Simulation summary

## FeIrBr<sub>6</sub> [P-31c, no. 163]
r2SCAN+U+rVV10 results
electron DOS mass m<sub>de</sub>: 22 m0
effective conduction band density of states (300 K): 2.6e+21 cm⁻³
energy separation to the next conduction band of the same spin: 0.00 eV
m<sub>h</sub>*: 4.2 m0
valence-band density-of-states effective mass: 9.0 m0
effective density of states for holes at room temperature: 6.8e+20 cm⁻³

## Li<sub>2</sub>PuSbSe<sub>4</sub> [P2/m, no. 10]
r2SCAN meta-GGA results
electron DOS mass m<sub>de</sub>: 9.4 m0
effective conduction band density of states (300 K): 7.2e+20 cm⁻³
energy separation to the next conduction band of the same spin: 0.01 eV
m<sub>h</sub>*: 0.55 m0
valence-band density-of-states effective mass: 0.60 m0
effective density of states for holes at room temperature: 1.2e+19 cm⁻³

## La<sub>2</sub>WO<sub>6</sub> [P2<sub>1</sub>2<sub>1</sub>2<sub>1</sub>, no. 19]
r2SCAN meta-GGA results
electron DOS mass m<sub>de</sub>: 3.1 m0
effective conduction band density of states (300 K): 1.4e+20 cm⁻³
energy separation to the next conduction band: 0.00 eV
m<sub>h</sub>*: 9.2 m0
valence-band density-of-states effective mass: 6.0 m0
effective density of states for holes at room temperature: 3.7e+20 cm⁻³

## Fr<sub>2</sub>AgAmBr<sub>6</sub> [Fm-3m, no. 225]
r2SCAN+rVV10 results
electron DOS mass m<sub>de</sub>: 3.4 m0
effective conduction band density of states (300 K): 1.6e+20 cm⁻³
energy separation to the next conduction band of the same spin: 2.66 eV
m<sub>h</sub>*: 2.1 m0
valence-band density-of-states effective mass: 3.2 m0
effective density of states for holes at room temperature: 1.4e+20 cm⁻³

## Cs3LiPu2S6 [C2/m]
r2SCAN+rVV10 results
electron DOS mass m<sub>de</sub>: 9.6 m0
effective conduction band density of states (300 K): 7.5e+20 cm⁻³
energy separation to the next conduction band of the same spin: 0.03 eV
energy of the opposite-spin conduction band minimum above the CBM: 1.30 eV
m<sub>h</sub>*: 6.7 m0
valence-band density-of-states effective mass: 4.2 m0

## K<sub>2</sub>Pb<sub>2</sub>S<sub>3</sub> [I2<sub>1</sub>3, no. 199]
r2SCAN+rVV10 results
electron DOS mass m<sub>de</sub>: 1.3 m0
effective conduction band density of states (300 K): 3.6e+19 cm⁻³
energy separation to the next conduction band: 0.27 eV
m<sub>h</sub>*: 6.2 m0
valence-band density-of-states effective mass: 12 m0
effective density of states for holes at room temperature: 1.1e+21 cm⁻³

## CrXeF6 [P21/c]
r2SCAN+U+rVV10 results
electron DOS mass m<sub>de</sub>: 37 m0
effective conduction band density of states (300 K): 5.7e+21 cm⁻³
energy separation to the next conduction band of the same spin: 0.00 eV
valence-band density-of-states effective mass: 22 m0
effective density of states for holes at room temperature: 2.6e+21 cm⁻³
VB1–VB2 splitting in the spin channel of the VBM: 0.00 eV

## In<sub>2</sub>Te<sub>3</sub> [Cc, no. 9]
r2SCAN+rVV10 results
electron DOS mass m<sub>de</sub>: 0.14 m0
effective conduction band density of states (300 K): 1.3e+18 cm⁻³
energy separation to the next conduction band: 0.06 eV
m<sub>h</sub>*: 0.59 m0
valence-band density-of-states effective mass: 0.93 m0
effective density of states for holes at room temperature: 2.2e+19 cm⁻³
experiment: In2Te3 (α, F-43m): hole mass = 1.23 m_e (334 K, Hall effect)